DFT results

Within DFT-r2SCAN, Ga₂Rh₈V in C2/m, #12 is found to have a Drude plasma frequency of 2.89 eV, an rms band velocity at the Fermi level of 2.33 ×10⁵ m/s, a ρ0 × λ of 15.5 ×10⁻¹⁶ Ω m², a lowest free-carrier plasma energy of 2.57 eV, a ħω_p (max) of 3.10 eV and a ρ × λ (best axis) of 14.2 ×10⁻¹⁶ Ω m².

Within DFT-HSE06, Sb(SH)S in Pnma is found to have a calculated direct band gap of 2.72 eV, a calculated band gap in the presence of spin-orbit coupling of 2.36 eV and a calculated minimum direct band gap with spin-orbit coupling of 2.69 eV.

orthorhombic Ag2SO4 in Fddd was studied in r²SCAN shifted to the HSE06 gap, where its zero-frequency electronic refractive index equals 1.80, its high-frequency relative permittivity equals 3.24, its RI at 589 nm equals 1.83, its double refraction at long wavelengths equals 0.031, its birefringence Δn at 589 nm equals 0.035 and its Abbe number Vd equals 43. In experiments on it, the refractive index is 1.758.

AuPd₄Mg₂Sb in R3̄m, #166 was studied in DFT-r2SCAN, where its ε1 at 633 nm equals -4.7 and its ε2 at 633 nm equals 9.2.

Within DFT-r2SCAN, NbTiGe in P6̄2m, #189 is found to have a Drude plasma frequency of 2.02 eV, an rms band velocity at the Fermi level of 2.19 ×10⁵ m/s, a ρ0 × λ of 27.8 ×10⁻¹⁶ Ω m², a lowest free-carrier plasma energy of 1.68 eV, a ħω_p (max) of 2.17 eV and a ρ × λ (best axis) of 24.5 ×10⁻¹⁶ Ω m².

Ca₆AsP₂I₃ in C2/m, #12 was studied in r²SCAN+rVV10, where its energy separation ΔE to the next valence band equals 0.00 eV.

In2Se2S in I41md was studied in DFT-HSE06, where its calculated VBM–CBM gap equals 2.4 eV.

Pd₆LaSb₃ in P1, #1 was studied in DFT-r2SCAN, where its Fermi-level DOS projected onto La 5d orbitals (per eV per La atom) equals 0.44, its Fermi-level DOS projected onto La 4f orbitals (per eV per La atom) equals 0.067, its Fermi-level DOS projected onto Pd 4d orbitals (per eV per Pd atom) equals 0.28, its Fermi-level DOS projected onto Sb 5s orbitals (per eV per Sb atom) equals 0.091 and its Fermi-level DOS projected onto Sb 5p orbitals (per eV per Sb atom) equals 0.50.

Within DFT-r2SCAN, Ag14SnGe in Amm2 is found to have a ⟨q_Bader⟩(Ag) of -0.02 e, a ⟨q_Bader⟩(Sn) of 0.32 e and a ⟨q_Bader⟩(Ge) of -0.08 e.

Within DFT-r2SCAN, MgGeAs₂ in I4̄2d, #122 is found to have a dE_g/dP of 101 meV/GPa, a calculated ∂Eg/∂(ln V) of -5.98 eV, a calculated change in the smallest direct energy gap per unit volumetric strain of -5.98 eV and a bulk modulus of elasticity of 59.4 GPa.

Within r²SCAN+rVV10, C₄H₂F₂N₂O₃ in P2₁2₁2₁, #19 is found to have a shear modulus of 7.5 GPa, an elastic modulus (E) of 19.5 GPa, a Poisson coefficient of 0.30, a D_calc of 2.04 g/cm³, a bulk modulus of elasticity of 13.6 GPa and a universal anisotropy index A^U of 5.9.

Within DFT-r2SCAN, Sc₂La₂O in P4/mmm, #123 is found to have an average Bader volume of La of 29.2 Å³, an average Bader volume of Sc of 24.7 Å³ and an average Bader volume of O of 13.0 Å³.

Within DFT-r2SCAN, HfNb3Sn2C2 in P3m1 is found to have an ε1 at 633 nm of 0.31 and an ε2 at 633 nm of 17.

Within r²SCAN+rVV10, RbNdGeS4 in P21/m is found to have a mean atomic volume of 27 Å3/atom.

C₂₀H₂₄N₂O₆S₂ in P1̄, #2 was studied in r²SCAN+rVV10 shifted to the HSE06 gap, where its index of refraction at 35° to the b-axis for a wavelength of 589 nm equals 1.62, its refractive index at 589 nm in a direction 25° from the a axis equals 1.80 and its n at 589 nm along the indicatrix axis 29° from the crystallographic c axis equals 1.86.

CuRaSi₂O₆ in I4/mmm, #139 was studied in DFT-HSE06, where its calculated direct band gap equals 4.30 eV and its calculated band gap in the presence of spin-orbit coupling equals 4.26 eV.